DFT results

the aqueous cleavage of the Si-N bond of Si(OSiH3)2(NH2)-NHSiH3 (a cluster model of silicon oxynitride) by HF with H3O⁺ (3 further explicit waters, etchant at 1 mol/L, its parts already together, associative path) was studied in ωB97M-V/SMD//B3LYP-D4 (remark: this method missed its lab check; the change with temperature is unreliable; probably overstates the barrier, as another protonated group would leave first; another path, with a much lower barrier, may be taken instead; ωB97M-V's Si-N barriers are far below those from measured etch rates), where its ΔG‡ at 80 °C (maximum rise in G from the reactants or any prior minimum) equals 30.7 kJ/mol and its log₁₀(k<sub>TST</sub>/s⁻¹) per bond (80 °C, [preassociated etchant] = 1 M) equals 8.3.

the aqueous-phase oxidation of SiH<sub>2</sub>(OH)-Ge(SiH<sub>3</sub>)<sub>3</sub> (a cluster representing SiGe) at the Si-Ge bond by the HO<sub>2</sub>⁻ ion (stepwise oxidation mechanism, 3 additional explicit waters, etchant concentration 1 mol/L) was studied in ωB97M-V/SMD//B3LYP-D4 (remark: this method missed its lab check; the change with temperature is unreliable; ωB97M-V's barriers for Ge and SiGe are far above those from measured etch rates), where its ΔG‡ at 80 °C (maximum rise in G from the reactants or any prior minimum) equals 31.6 kJ/mol and its decadic logarithm of the Eyring–Polanyi rate per bond in s⁻¹ at 80 °C with etchant at 1 mol dm⁻³ equals 8.2.

the aqueous cleavage of the Si-O bond of Si(OSiH3)2(SiH3)-OSiH3 (a cluster model of silicon's native oxide) by F⁻ (plus 3 explicit H2O, etchant conc. 1 M, proceeding associatively) was studied in ωB97M-V/SMD//B3LYP-D4 (remark: this method missed its lab check; the change with temperature is unreliable), where its ΔG‡ at 80 °C (maximum rise in G from the reactants or any prior minimum) equals 81.3 kJ/mol and its decadic logarithm of the Eyring–Polanyi rate per bond in s⁻¹ at 80 °C with etchant at 1 mol dm⁻³ equals 0.8.

the aqueous cleavage of the Si-O bond of SiF3-OSiH3 (a cluster model of SiO2) by water (helped by H3PO4) (3 further explicit waters, etchant at 1 mol/L, associative path) was studied in ωB97M-V/SMD//B3LYP-D4 (remark: this method missed its lab check; the change with temperature is unreliable), where its ΔG‡ at 80 °C (maximum rise in G from the reactants or any prior minimum) equals 57.9 kJ/mol, its decadic logarithm of the Eyring–Polanyi rate per bond in s⁻¹ at 80 °C with etchant at 1 mol dm⁻³ equals 4.3, its ΔG‡ at 160 °C (maximum rise in G from the reactants or any prior minimum) equals 74.1 kJ/mol and its decadic logarithm of the Eyring–Polanyi rate per bond in s⁻¹ at 160 °C with etchant at 1 mol dm⁻³ equals 4.0.

the aqueous cleavage of the Si-Si bond of Si(OH)3-SiH3 (a cluster model of silicon) by HF2⁻ (6 further explicit waters, etchant at 1 mol/L, associative path) was studied in ωB97M-V/SMD//B3LYP-D4 (remark: this method missed its lab check; the change with temperature is unreliable), where its ΔG‡ at 80 °C (maximum rise in G from the reactants or any prior minimum) equals 74.0 kJ/mol and its decadic logarithm of the Eyring–Polanyi rate per bond in s⁻¹ at 80 °C with etchant at 1 mol dm⁻³ equals 1.9.

HF<sub>2</sub>⁻-induced Si–H bond rupture in SiH(SiH<sub>3</sub>)<sub>2</sub>-H (a molecular model of silicon) in aqueous media (no further explicit waters, etchant at 1 mol/L, associative path) was studied in ωB97M-V/SMD//B3LYP-D4 (remark: this method missed its lab check; the change with temperature is unreliable; with so few waters the separated reactants lie too high, so the etchant seems too reactive), where its ΔG‡ at 80 °C (maximum rise in G from the reactants or any prior minimum) equals 81.2 kJ/mol and its decadic logarithm of the Eyring–Polanyi rate per bond in s⁻¹ at 80 °C with etchant at 1 mol dm⁻³ equals 0.9.

HF<sub>2</sub>⁻-induced Si–N bond scission at the Si(NH<sub>2</sub>)<sub>2</sub>-NH unit of the silicon nitride model ring Si(NH<sub>2</sub>)<sub>2</sub>NH(SiH<sub>2</sub>NH)<sub>2</sub> in water (plus 3 explicit H2O, etchant conc. 1 M, proceeding associatively) was studied in ωB97M-V/SMD//B3LYP-D4 (remark: this method missed its lab check; the change with temperature is unreliable; ωB97M-V's Si-N barriers are far below those from measured etch rates), where its ΔG‡ at 80 °C (maximum rise in G from the reactants or any prior minimum) equals 58.5 kJ/mol and its decadic logarithm of the Eyring–Polanyi rate per bond in s⁻¹ at 80 °C with etchant at 1 mol dm⁻³ equals 4.2.

the aqueous cleavage of the Si-O bond of Si(CH3)3-OSiH3 (a cluster model of a low-k organosilicate) by HF with acetic acid (explicit solvation by 3 extra waters, 1 molar etchant in preassociated form, direct channel, not via an adduct) was studied in ωB97M-V/SMD//B3LYP-D4 (remark: this method missed its lab check; the change with temperature is unreliable), where its ΔG‡ at 80 °C (maximum rise in G from the reactants or any prior minimum) equals 102.4 kJ/mol and its log₁₀(k<sub>TST</sub>/s⁻¹) per bond (80 °C, [preassociated etchant] = 1 M) equals -2.3.

aqueous-phase scission of the silicon–oxygen bond in Si(OH)F<sub>2</sub>-OSiH<sub>3</sub> (a molecular model for SiO<sub>2</sub>) by the NH<sub>2</sub>O⁻ ion (plus 3 explicit H2O, etchant conc. 1 M, proceeding associatively) was studied in ωB97M-V/SMD//B3LYP-D4 (remark: this method missed its lab check; the change with temperature is unreliable), where its ΔG‡ at 80 °C (maximum rise in G from the reactants or any prior minimum) equals 74.9 kJ/mol and its decadic logarithm of the Eyring–Polanyi rate per bond in s⁻¹ at 80 °C with etchant at 1 mol dm⁻³ equals 1.8.

HF attack on the germanium model cluster Ge(OH)<sub>3</sub>-GeH<sub>3</sub> with Ge–Ge bond rupture in aqueous solution (plus 3 explicit H2O, etchant conc. 1 M, proceeding associatively) was studied in ωB97M-V/SMD//B3LYP-D4 (remark: this method missed its lab check; the change with temperature is unreliable; ωB97M-V's barriers for Ge and SiGe are far above those from measured etch rates), where its ΔG‡ at 80 °C (maximum rise in G from the reactants or any prior minimum) equals 166.6 kJ/mol and its decadic logarithm of the Eyring–Polanyi rate per bond in s⁻¹ at 80 °C with etchant at 1 mol dm⁻³ equals -11.8.

the aqueous cleavage of the Ge-O bond of GeCl2(OH)-OGeH3 (a cluster model of GeO2) by F⁻ (3 further explicit waters, etchant at 1 mol/L, associative path) was studied in ωB97M-V/SMD//B3LYP-D4 (remark: this method missed its lab check; the change with temperature is unreliable), where its ΔG‡ at 80 °C (maximum rise in G from the reactants or any prior minimum) equals 44.9 kJ/mol and its decadic logarithm of the Eyring–Polanyi rate per bond in s⁻¹ at 80 °C with etchant at 1 mol dm⁻³ equals 6.2.

Within ωB97M-V/SMD//B3LYP-D4, the aqueous oxidation of the Ge-Si bond of GeF3-SiH3 (a cluster model of SiGe) by H2O2 (3 further explicit waters, etchant at 1 mol/L, multistep oxidation) (remark: this method missed its lab check; the change with temperature is unreliable; another path, with a much lower barrier, may be taken instead; ωB97M-V's barriers for Ge and SiGe are far above those from measured etch rates) is found to have a ΔG‡ at 80 °C (maximum rise in G from the reactants or any prior minimum) of 66.3 kJ/mol and a decadic logarithm of the Eyring–Polanyi rate per bond in s⁻¹ at 80 °C with etchant at 1 mol dm⁻³ of 3.1.

Within ωB97M-V/SMD//B3LYP-D4, the oxidation by H<sub>2</sub>O<sub>2</sub> in water of the Ge–Si bond in SiGe under native oxide (modeled as a Ge(OSiH<sub>3</sub>)<sub>2</sub>(SiH<sub>3</sub>)-SiH<sub>3</sub> cluster) (stepwise oxidation mechanism, 3 additional explicit waters, etchant concentration 1 mol/L) (remark: this method missed its lab check; the change with temperature is unreliable; ωB97M-V's barriers for Ge and SiGe are far above those from measured etch rates) is found to have a ΔG‡ at 80 °C (maximum rise in G from the reactants or any prior minimum) of 105.6 kJ/mol and a decadic logarithm of the Eyring–Polanyi rate per bond in s⁻¹ at 80 °C with etchant at 1 mol dm⁻³ of -2.8.

Within ωB97M-V/SMD//B3LYP-D4, the aqueous cleavage of the Si-O bond of SiF3-OSiH3 (a cluster model of SiO2) by F⁻ (3 further explicit waters, etchant at 1 mol/L, associative path) (remark: this method missed its lab check; the change with temperature is unreliable; rough, as its top isn't a saddle) is found to have a ΔG‡ at 80 °C (maximum rise in G from the reactants or any prior minimum) of 56.4 kJ/mol and a decadic logarithm of the Eyring–Polanyi rate per bond in s⁻¹ at 80 °C with etchant at 1 mol dm⁻³ of 4.5.

the aqueous cleavage of the Si-N bond of Si(OH)3-NH2 (a cluster model of silicon nitride) by water (helped by acetic acid) (plus 3 explicit H2O, etchant conc. 1 M, proceeding associatively) was studied in ωB97M-V/SMD//B3LYP-D4 (remark: this method missed its lab check; the change with temperature is unreliable; ωB97M-V's Si-N barriers are far below those from measured etch rates), where its ΔG‡ at 80 °C (maximum rise in G from the reactants or any prior minimum) equals 28.3 kJ/mol and its decadic logarithm of the Eyring–Polanyi rate per bond in s⁻¹ at 80 °C with etchant at 1 mol dm⁻³ equals 8.7.

the reaction of the F⁻ anion with TaO(OH)<sub>2</sub>–OTaO(OH)<sub>2</sub> (model compound for Ta<sub>2</sub>O<sub>5</sub>) that cleaves the Ta–O linkage in water (3 extra explicit H2O, [etchant] = 1 M, incoming ligand coordinates to the metal first) was studied in ωB97M-V/SMD//B3LYP-D4 (remark: this method missed its lab check; the change with temperature is unreliable; the metal has fewer neighbors than in many solids, so may react far more easily than its film; the metal may hold too few waters; ωB97M-V's barriers on metals are below measured ones; forms with a further bridge, which can be much lower, were left out), where its ΔG‡ at 80 °C (maximum rise in G from the reactants or any prior minimum) equals 56.1 kJ/mol and its decadic logarithm of the Eyring–Polanyi rate per bond in s⁻¹ at 80 °C with etchant at 1 mol dm⁻³ equals 4.6.

the aqueous cleavage of the Ge-O bond of Ge(OH)3-OGe(OH)3 (a cluster model of GeO2) by acetic acid (3 further explicit waters, etchant at 1 mol/L, associative path) was studied in ωB97M-V/SMD//B3LYP-D4 (remark: this method missed its lab check; the change with temperature is unreliable), where its ΔG‡ at 80 °C (maximum rise in G from the reactants or any prior minimum) equals 62.3 kJ/mol and its decadic logarithm of the Eyring–Polanyi rate per bond in s⁻¹ at 80 °C with etchant at 1 mol dm⁻³ equals 3.7.

Within ωB97M-V/SMD//B3LYP-D4, the aqueous cleavage of the Si-O bond of Si(OH)3-OHf(OH)3 (a cluster model of a silicate of Hf) by water (helped by H3PO4) (3 further explicit waters, etchant at 1 mol/L, associative path) (remark: this method missed its lab check; the change with temperature is unreliable; the metal has fewer neighbors than in many solids, so may react far more easily than its film; the metal may hold too few waters; forms with a further bridge, which can be much lower, were left out) is found to have a ΔG‡ at 80 °C (maximum rise in G from the reactants or any prior minimum) of 88.8 kJ/mol, a decadic logarithm of the Eyring–Polanyi rate per bond in s⁻¹ at 80 °C with etchant at 1 mol dm⁻³ of -0.3, a ΔG‡ at 160 °C (maximum rise in G from the reactants or any prior minimum) of 92.3 kJ/mol and a decadic logarithm of the Eyring–Polanyi rate per bond in s⁻¹ at 160 °C with etchant at 1 mol dm⁻³ of 1.8.

the Si-Si dimer bond cleavage step of silicon etching by aqueous OH⁻ (modeled at SiH-Si in a cage of nine Si atoms cut from Si(100) and capped with H) (plus 3 explicit H2O, etchant conc. 1 M, proceeding associatively) was studied in ωB97M-V/SMD//B3LYP-D4 (remark: this method missed its lab check; the change with temperature is unreliable), where its ΔG‡ at 80 °C (maximum rise in G from the reactants or any prior minimum) equals 59.3 kJ/mol and its decadic logarithm of the Eyring–Polanyi rate per bond in s⁻¹ at 80 °C with etchant at 1 mol dm⁻³ equals 4.1.

the reaction of HCl with Ge(OH)<sub>3</sub>–OSi(OH)<sub>3</sub> (model compound for oxidized SiGe) that cleaves the Ge–O linkage in aqueous solution (associative reaction path, 1 M etchant as a preformed complex, 3 added explicit waters) was studied in ωB97M-V/SMD//B3LYP-D4 (remark: this method missed its lab check; the change with temperature is unreliable), where its ΔG‡ at 80 °C (maximum rise in G from the reactants or any prior minimum) equals 33.4 kJ/mol and its log₁₀(k<sub>TST</sub>/s⁻¹) per bond (80 °C, [preassociated etchant] = 1 M) equals 7.9.

Within ωB97M-V/SMD//B3LYP-D4, the aqueous cleavage of the Si-C bond of Si(OH)2F-CH3 (a cluster model of a low-k organosilicate) by HF (3 further explicit waters, etchant at 1 mol/L, associative path) (remark: this method missed its lab check; the change with temperature is unreliable) is found to have a ΔG‡ at 80 °C (maximum rise in G from the reactants or any prior minimum) of 160.3 kJ/mol and a decadic logarithm of the Eyring–Polanyi rate per bond in s⁻¹ at 80 °C with etchant at 1 mol dm⁻³ of -10.8.

hydrolysis of the Si–Si bond in the SiGe cluster model SiH<sub>2</sub>(OH)-Si(GeH<sub>3</sub>)<sub>3</sub> in aqueous solution (direct mechanism in pure water, no adduct, 3 extra explicit H2O) was studied in ωB97M-V/SMD//B3LYP-D4 (remark: this method missed its lab check; the change with temperature is unreliable), where its ΔG‡ at 80 °C (maximum rise in G from the reactants or any prior minimum) equals 99.9 kJ/mol, its base-10 logarithm of the per-bond Eyring rate (s⁻¹) in neat water at 80 °C equals -1.9, its ΔG‡ at 160 °C (maximum rise in G from the reactants or any prior minimum) equals 115.5 kJ/mol and its base-10 logarithm of the per-bond Eyring rate (s⁻¹) in neat water at 160 °C equals -1.0.

the oxidative attack of H<sub>2</sub>O<sub>2</sub> on the Ge–Si bond of the GeH<sub>2</sub>(SiH<sub>3</sub>)–SiH<sub>3</sub> cluster model of SiGe in water (stepwise oxidation mechanism, 3 additional explicit waters, etchant concentration 1 mol/L) was studied in ωB97M-V/SMD//B3LYP-D4 (remark: this method missed its lab check; the change with temperature is unreliable; ωB97M-V's barriers for Ge and SiGe are far above those from measured etch rates), where its ΔG‡ at 80 °C (maximum rise in G from the reactants or any prior minimum) equals 142.7 kJ/mol and its decadic logarithm of the Eyring–Polanyi rate per bond in s⁻¹ at 80 °C with etchant at 1 mol dm⁻³ equals -8.2.

the aqueous oxidation of the Si-Si bond of Si(OH)3-SiH3 (a cluster model of silicon) by H2O2 with F⁻ (3 further explicit waters, etchant at 1 mol/L, its parts already together, multistep oxidation) was studied in ωB97M-V/SMD//B3LYP-D4 (remark: this method missed its lab check; the change with temperature is unreliable), where its ΔG‡ at 80 °C (maximum rise in G from the reactants or any prior minimum) equals 88.4 kJ/mol and its log₁₀(k<sub>TST</sub>/s⁻¹) per bond (80 °C, [preassociated etchant] = 1 M) equals -0.2.